[r2SCAN+rVV10] Ta(NMe2)5 adsorbed on Ge(100)-(2×1), with one OH and one H on each dimer, and every OH on the same side of the row, molecularly adsorbed at 0.78 per nm² (remark: not checked against measurements; at best metastable, as a reacted form is lower in r2SCAN+rVV10): binding energy to the surface (negative if bound) = -1.04 eV
[r²SCAN] an α-In2Se3-type monolayer of AlGaSe3 (Se-Al-Se-Ga-Se from the bottom), the polar form is the one with its fourfold metal below, in the reversed form with its fourfold metal above, on the polar form's lattice (remark: not checked against measurements): VB edge position relative to E_vac on the upper side = -5.143 eV, E_C − E_vac,top = -3.528 eV
[r2SCAN+rVV10] individual cobalt atom adsorbed on the (111) surface of platinum under an equibiaxial compressive strain of 3% (remark: not checked against measurements): lowest hopping diffusion barrier = 0.176 eV
[HSE06 on r2SCAN geometries] amorphous-phase Ga2O3, O atom (bonded to 3 Ga; 3.33 Å from the defect) at an O vacancy (charge +2; the missing O was bonded to 3 Ga; nearest metals Ga at 1.6 Å, Ga at 2.1 Å, Ga at 2.2 Å, Ga at 3.1 Å and Ga at 3.3 Å) (remark: such values missed their lab check; a learned potential made the glass; includes a lasting rearrangement of the glass): oxygen-17 quadrupolar coupling C_Q = 6.31 MHz
[HSE06] diamond cubic Si, complex formed by O in an interstitial position and substitutional S, total magnetic moment 1 μB for q = +1 and 0 μB for q = 0, metastable configuration at q = 0 (remark: such values missed their lab check): emission bandwidth at 0 K for electron capture by a center of charge +1 = 0.06 eV, photoluminescence linewidth at 0 K for recombination of a valence-band hole with the defect in charge state 0 = 0.07 eV
[harmonic transition-state theory on rev-vdW-DF2] reaction Rh(cod)(Cp)* + O* → Rh(cyclo[CCH2CH2CHCHCH2CH2CH])(Cp)* + OH* on Rh(211) precovered with 7.9 O per nm², 1.78 nm² cell, cod: 1,5-cyclooctadiene (remark: this method missed its lab check on clean surfaces' barriers; the surface itself rearranges; the layer rearranges into a higher form than its reference, and a lower one may exist; an adsorbate's ring lies on the surface, and has nearly left its metal; the barrier may be too high, as the path starts above the reactants' lowest state; may be too fast, as any rise to the separated fragments isn't counted): log10 of the forward rate constant in s⁻¹ at 200 °C, per site at unit coverages = -1.2, log10 of the forward rate constant in s⁻¹ at 300 °C, per site at unit coverages = 1.5, log10 of the forward rate constant in s⁻¹ at 400 °C, per site at unit coverages = 3.3
[rev-vdW-DF2] gaseous Pb(C4H10NS)2 (C4H10NS has SMILES CN(C)CC[S-]), from the crystal with space group P212121, 4 formula units per primitive cell: total dipole moment μ_tot = 2.36 D, lowest harmonic vibrational frequency = 40 cm⁻¹, mean Pb-S bond length = 2.642 Å, mean Pb-N bond length = 2.722 Å
[r2SCAN+rVV10] amorphous InGaZnO4 with a surface OH density of 6.9 nm⁻², band of the umbrella of CH3 bonded to Al (2 modes per cell) at the reacting site before the step O-H* + O-AlMe2* → (O)2AlMe* + CH4 (earlier: AlMe3 monomer binds at O-H and loses Me as CH4), A_cell = 1.2 nm² (remark: such values missed their lab check in r2SCAN+rVV10; one small patch, and a learned potential made the glass; noisy force constants): intensity-weighted centroid of the harmonic frequencies = 1189 cm⁻¹, harmonic vibrational frequency upon H-to-D isotopic substitution = 937 cm⁻¹